When Sr on Si's site in 3C-SiC in F-43m (charge +2, 2 unpaired electrons, no free-carrier scattering, 1e20 defects/cm³) is calculated with HSE06 (partly with r2SCAN force constants) + T-matrix and Boltzmann transport (remark: the same calculation in r2SCAN missed its lab check on dopants that give free carriers; the defect's scattering is probably a little low; leaves out scattering by the defect's spin or reorientation; may not be converged in the phonon mesh; from a small supercell, whose images affect the defect strongly), the phonon thermal conductivity at 200 K is 216 W m⁻¹ K⁻¹, the phonon thermal conductivity at 400 K is 150 W m⁻¹ K⁻¹ and the phonon thermal conductivity at 600 K is 115 W m⁻¹ K⁻¹.
When the Sb_Al defect in wurtzite AlN in P6_3mc (neutral defects, 1 × 10²⁰ cm⁻³, directionally averaged) is calculated with r2SCAN + T-matrix and Boltzmann transport (remark: this method missed its lab check), the phonon thermal conductivity at 200 K is 130 W m⁻¹ K⁻¹, the phonon thermal conductivity at 400 K is 85.8 W m⁻¹ K⁻¹ and the phonon thermal conductivity at 600 K is 65.2 W m⁻¹ K⁻¹.
When the Si_Al defect in α-Al2O3 in R-3c (defects of charge +1 at 1×10²⁰ cm⁻³, no scattering by free electrons or holes, mean over crystal directions) is calculated with HSE06 (partly with r2SCAN force constants) + T-matrix and Boltzmann transport (remark: the same calculation in r2SCAN missed its lab check on dopants that give free carriers; the defect's scattering is probably a little low), the phonon thermal conductivity at 200 K is 68.4 W m⁻¹ K⁻¹, the phonon thermal conductivity at 400 K is 24.9 W m⁻¹ K⁻¹ and the phonon thermal conductivity at 600 K is 15.9 W m⁻¹ K⁻¹.
We ran PBEsol (partly with r2SCAN force constants) + T-matrix and Boltzmann transport on a substitutional erbium impurity at the indium site in ZB InAs (neutral point defects, number density 1·10²⁰ cm⁻³) (remark: the same calculation in r2SCAN missed its lab check; the host's gap nearly or wholly closes in this functional) and found that its phonon thermal conductivity at 200 K is 15.9 W m⁻¹ K⁻¹, its phonon thermal conductivity at 400 K is 8.69 W m⁻¹ K⁻¹ and its phonon thermal conductivity at 600 K is 5.87 W m⁻¹ K⁻¹.
We ran PBEsol (partly with r2SCAN force constants) + T-matrix and Boltzmann transport on vanadium replacing gallium in cubic AsGa (neutral charge state, spin moment 2 μB, defect density 1×10²⁰ cm⁻³) (remark: the same calculation in r2SCAN missed its lab check; leaves out scattering by the defect's spin or reorientation; from a small supercell, whose images affect the defect strongly) and found that its phonon thermal conductivity at 200 K is 40.2 W m⁻¹ K⁻¹, its phonon thermal conductivity at 400 K is 20.7 W m⁻¹ K⁻¹ and its phonon thermal conductivity at 600 K is 13.7 W m⁻¹ K⁻¹.
We ran HSE06 (partly with r2SCAN force constants) + T-matrix and Boltzmann transport on a vacancy on the Si sublattice of diamond cubic Si (charge state +2, free-carrier scattering neglected, defect concentration 1 × 10²⁰ cm⁻³) (remark: the same calculation in r2SCAN missed its lab check on dopants that give free carriers; the change in the bonds probably reaches beyond the atoms calculated; from a small supercell, whose images affect the defect strongly; a lower structure may have been missed; this charge state may not be the stable one; rough, as an atom is too loosely held to be harmonic) and found that its phonon thermal conductivity at 200 K is 62.4 W m⁻¹ K⁻¹, its phonon thermal conductivity at 400 K is 40.9 W m⁻¹ K⁻¹ and its phonon thermal conductivity at 600 K is 31.2 W m⁻¹ K⁻¹.
We ran PBEsol (partly with r2SCAN force constants) + T-matrix and Boltzmann transport on the Be_B defect in cubic AsB (charge state -1, free-carrier scattering neglected, defect concentration 1 × 10²⁰ cm⁻³) (remark: the same calculation in r2SCAN missed its lab check on dopants that give free carriers) and found that its phonon thermal conductivity at 200 K is 379 W m⁻¹ K⁻¹, its phonon thermal conductivity at 400 K is 238 W m⁻¹ K⁻¹ and its phonon thermal conductivity at 600 K is 176 W m⁻¹ K⁻¹.
When the Y_In defect in GaInO4Zn in R3m (ordered model, q = 0, defect density 1e20 cm⁻³, orientational average) is calculated with PBEsol (partly with r2SCAN force constants) + T-matrix and Boltzmann transport (remark: the same calculation in r2SCAN missed its lab check; the real, disordered material conducts heat much less well), the phonon thermal conductivity at 200 K is 39.1 W m⁻¹ K⁻¹, the phonon thermal conductivity at 400 K is 15.9 W m⁻¹ K⁻¹ and the phonon thermal conductivity at 600 K is 9.87 W m⁻¹ K⁻¹.